Computed values

Ga4Se3 (space group Pnnm), temperature: 300, mass of: Ga, mass: 114.8 by Boltzmann equation in r²SCAN+rVV10, with Ga's mass set to 114.8 -> directionally averaged κ_L at 300 K from the r2SCAN phonon BTE with one element's mass altered 1.05 W/(m K), isotopically pure average lattice thermal conductivity at 300 K (r2SCAN, BTE, one element's mass changed) 1.07 W/(m K), mean relative phonon linewidth at 300 K (BTE, r2SCAN, one element's mass changed) 3.10 %, share of κ_lat due to interband phonon tunnelling at 300 K (r2SCAN, Boltzmann equation, mass substitution on one element) 14.00 %, r2SCAN BTE 4ph share of heat-carrying phonon scattering at T = 300 K with mass substitution on one element 16.0 %, phonon mean free path at 50% cumulative lattice thermal conductivity at 300 K (BTE, r2SCAN, one element's mass changed) 26.7 nm
ordered Hg0.5Zn0.5S (space group P-4m2), temperature: 300, mass of: S, mass: 79.0 by Boltzmann equation in r²SCAN+rVV10, with S's mass set to 79 -> directionally averaged κ_L at 300 K from the r2SCAN phonon BTE with one element's mass altered 1.79 W/(m K), maximum directional κ_L at 300 K from the r2SCAN phonon Boltzmann transport equation with one element's mass modified 2.16 W/(m K), lattice thermal conductivity along the least conductive direction at 300 K (BTE, r2SCAN, one element's atomic mass modified) 1.04 W/(m K), ratio of maximum to minimum directional lattice thermal conductivity at 300 K from the Boltzmann transport equation with r2SCAN and an altered atomic mass for one element 2.07, isotopically pure average lattice thermal conductivity at 300 K (r2SCAN, BTE, one element's mass changed) 1.80 W/(m K), mean relative phonon linewidth at 300 K (BTE, r2SCAN, one element's mass changed) 4.80 %
TiGeO4 (space group Cmmm), temperature: 300, mass of: Ti, mass: 72.6 by Boltzmann equation in r²SCAN, with Ti's mass set to 72.6 -> directionally averaged κ_L at 300 K from the r2SCAN phonon BTE with one element's mass altered 18.99 W/(m K), maximum directional κ_L at 300 K from the r2SCAN phonon Boltzmann transport equation with one element's mass modified 27.74 W/(m K), lattice thermal conductivity along the least conductive direction at 300 K (BTE, r2SCAN, one element's atomic mass modified) 13.85 W/(m K), ratio of maximum to minimum directional lattice thermal conductivity at 300 K from the Boltzmann transport equation with r2SCAN and an altered atomic mass for one element 2.00, isotopically pure average lattice thermal conductivity at 300 K (r2SCAN, BTE, one element's mass changed) 19.31 W/(m K), mean relative phonon linewidth at 300 K (BTE, r2SCAN, one element's mass changed) 2.25 %
UWO5 (space group P222_1), temperature: 300, mass of: W, mass: 48.0 by Boltzmann equation in r²SCAN, with W's mass set to 48 (remark: without scattering by electrons or spins) -> directionally averaged κ_L at 300 K from the r2SCAN phonon BTE with one element's mass altered 8.37 W/(m K), maximum directional κ_L at 300 K from the r2SCAN phonon Boltzmann transport equation with one element's mass modified 10.25 W/(m K), lattice thermal conductivity along the least conductive direction at 300 K (BTE, r2SCAN, one element's atomic mass modified) 5.91 W/(m K), ratio of maximum to minimum directional lattice thermal conductivity at 300 K from the Boltzmann transport equation with r2SCAN and an altered atomic mass for one element 1.73, isotopically pure average lattice thermal conductivity at 300 K (r2SCAN, BTE, one element's mass changed) 8.39 W/(m K), a-axis lattice thermal conductivity κ_lat at 300 K with mass substitution on one element (r2SCAN, phonon BTE) 10.25 W/(m K)
Ca2P2Se6 (space group P21/c), temperature: 300, mass of: Ca, mass: 207.2 by Boltzmann equation in r²SCAN+rVV10, with Ca's mass set to 207.2 -> directionally averaged κ_L at 300 K from the r2SCAN phonon BTE with one element's mass altered 0.73 W/(m K), maximum directional κ_L at 300 K from the r2SCAN phonon Boltzmann transport equation with one element's mass modified 0.78 W/(m K), lattice thermal conductivity along the least conductive direction at 300 K (BTE, r2SCAN, one element's atomic mass modified) 0.66 W/(m K), ratio of maximum to minimum directional lattice thermal conductivity at 300 K from the Boltzmann transport equation with r2SCAN and an altered atomic mass for one element 1.18, isotopically pure average lattice thermal conductivity at 300 K (r2SCAN, BTE, one element's mass changed) 0.74 W/(m K), mean relative phonon linewidth at 300 K (BTE, r2SCAN, one element's mass changed) 2.85 %
Li2ZnSiTe4 (space group I-42m), temperature: 300, mass of: Li, mass: 63.5 by Boltzmann equation in r²SCAN, with Li's mass set to 63.5 -> directionally averaged κ_L at 300 K from the r2SCAN phonon BTE with one element's mass altered 3.41 W/(m K), maximum directional κ_L at 300 K from the r2SCAN phonon Boltzmann transport equation with one element's mass modified 4.08 W/(m K), lattice thermal conductivity along the least conductive direction at 300 K (BTE, r2SCAN, one element's atomic mass modified) 2.07 W/(m K), ratio of maximum to minimum directional lattice thermal conductivity at 300 K from the Boltzmann transport equation with r2SCAN and an altered atomic mass for one element 1.97, isotopically pure average lattice thermal conductivity at 300 K (r2SCAN, BTE, one element's mass changed) 3.52 W/(m K), mean relative phonon linewidth at 300 K (BTE, r2SCAN, one element's mass changed) 1.32 %
Ga4GeAs2Se (space group I-42m), temperature: 300, mass of: As, mass: 121.8 by Boltzmann equation in r²SCAN+rVV10, with As's mass set to 121.8 -> directionally averaged κ_L at 300 K from the r2SCAN phonon BTE with one element's mass altered 15.99 W/(m K), maximum directional κ_L at 300 K from the r2SCAN phonon Boltzmann transport equation with one element's mass modified 16.66 W/(m K), lattice thermal conductivity along the least conductive direction at 300 K (BTE, r2SCAN, one element's atomic mass modified) 14.65 W/(m K), ratio of maximum to minimum directional lattice thermal conductivity at 300 K from the Boltzmann transport equation with r2SCAN and an altered atomic mass for one element 1.14, isotopically pure average lattice thermal conductivity at 300 K (r2SCAN, BTE, one element's mass changed) 16.27 W/(m K), mean relative phonon linewidth at 300 K (BTE, r2SCAN, one element's mass changed) 0.71 %
Ga2GeTe (space group I-42d), temperature: 300, grain: 20, mass of: Te, mass: 72.6 by Boltzmann equation in r²SCAN, with Te's mass set to 72.6 -> directionally averaged κ_L at 300 K from the r2SCAN phonon BTE with one element's mass altered 10.63 W/(m K), maximum directional κ_L at 300 K from the r2SCAN phonon Boltzmann transport equation with one element's mass modified 10.94 W/(m K), lattice thermal conductivity along the least conductive direction at 300 K (BTE, r2SCAN, one element's atomic mass modified) 10.03 W/(m K), ratio of maximum to minimum directional lattice thermal conductivity at 300 K from the Boltzmann transport equation with r2SCAN and an altered atomic mass for one element 1.09, isotopically pure average lattice thermal conductivity at 300 K (r2SCAN, BTE, one element's mass changed) 10.90 W/(m K), mean relative phonon linewidth at 300 K (BTE, r2SCAN, one element's mass changed) 0.89 %
Mg2Ge2Sb3P (space group C2), temperature: 300, mass of: Sb, mass: 74.9 by Boltzmann equation in r²SCAN, with Sb's mass set to 74.9 -> directionally averaged κ_L at 300 K from the r2SCAN phonon BTE with one element's mass altered 8.81 W/(m K), maximum directional κ_L at 300 K from the r2SCAN phonon Boltzmann transport equation with one element's mass modified 9.28 W/(m K), lattice thermal conductivity along the least conductive direction at 300 K (BTE, r2SCAN, one element's atomic mass modified) 8.20 W/(m K), ratio of maximum to minimum directional lattice thermal conductivity at 300 K from the Boltzmann transport equation with r2SCAN and an altered atomic mass for one element 1.13, isotopically pure average lattice thermal conductivity at 300 K (r2SCAN, BTE, one element's mass changed) 8.97 W/(m K), mean relative phonon linewidth at 300 K (BTE, r2SCAN, one element's mass changed) 1.11 %
ordered Ga0.5Al0.5Sb (space group R3m), temperature: 300, mass of: Ga, mass: 114.8 by Boltzmann equation in r²SCAN+rVV10, with Ga's mass set to 114.8 -> directionally averaged κ_L at 300 K from the r2SCAN phonon BTE with one element's mass altered 24.46 W/(m K), maximum directional κ_L at 300 K from the r2SCAN phonon Boltzmann transport equation with one element's mass modified 26.31 W/(m K), lattice thermal conductivity along the least conductive direction at 300 K (BTE, r2SCAN, one element's atomic mass modified) 20.76 W/(m K), ratio of maximum to minimum directional lattice thermal conductivity at 300 K from the Boltzmann transport equation with r2SCAN and an altered atomic mass for one element 1.27, isotopically pure average lattice thermal conductivity at 300 K (r2SCAN, BTE, one element's mass changed) 25.06 W/(m K), mean relative phonon linewidth at 300 K (BTE, r2SCAN, one element's mass changed) 0.40 %